We ran TM on GaAuMg<sub>2</sub>Sr (100) (I4mm) (slab thickness = 4.4 Å) and found that its work function is 2.95 eV.
We ran r²SCAN on a (11-20)-oriented film of GaInTe (~8 Å thick) and found that its work function is 3.85 eV.